[r2SCAN+rVV10] Y6Te5S (space group C2/m): reflectance dip wavelength = 460 nm, reflectance at the dip = 17 %
[DFT-r2SCAN] Y2WC2 (space group P42/mnm): reflectance dip wavelength = 480 nm, reflectance at the dip = 35 %
[DFT-r2SCAN] Li4Cd2Sn (space group R-3m): reflectance dip wavelength = 510 nm, reflectance at the dip = 34 %
[DFT-r2SCAN] Ba2Pt4AgSb3 (space group P-4m2): reflectance dip wavelength = 420 nm, reflectance at the dip = 33 %